According to B3LYP-D4/C-PCM with no outer waters, [In(HSO4)(H2O)5]2+ in water (octahedral, singlet, ligand bound by 1 sulfuryl O, protonated at sulfuryl O; ligand, in any protonation state: sulfate) has a bond length from In to the ligand's sulfuryl O of 2.188 Å, a shortest In–O(water) distance of 2.190 angstrom and a max. indium–water bond length r(In–O_w) of 2.206 angstrom.